1. Pt4Cu2InGa in I4/mmm: AM05 D(E) averaged from about 0.2 eV below to about 0.2 eV above E$_F$ 0.231 states/eV per atom
2. ZrNb$_3$Se$_8$ in R-3m, rhombohedral: rev-vdW-DF2 D(E) averaged from about 0.4 eV below to about 0.4 eV above E$_F$ 0.530 states/eV per atom